DFT results

[LDA] NbN/AlN (11 ML)/GaN at +0% strain with In in plane 2 of the channel (remark: planes in order from the GaN): sheet carrier density = 36.8 10¹²/cm², average barrier height = 1.71 eV, smallest out-of-plane buckling of a nitride atomic layer = 0.54 Å, electron gas depth = 3.37 Å, energy spacing of the quantised sub-bands = 0.874 eV